At the PET-OMAD-S (machine-learned potential) level, Mg3Hf4Zr2N3 (P-1) (remark: doubtful) shows a mixing enthalpy with respect to C2/m MgZr2N and C2/m MgHf2N of -0.290 meV per atom.
At the OFR2 level, magnesium hafnium zirconium nitride (Mg3HfZr5N3) (Cm, no. 8) (remark: doubtful: it includes the strain energy of another functional's geometry) shows a mixing enthalpy with respect to C2/m MgZr2N and C2/m MgHf2N of -0.890 meV per atom.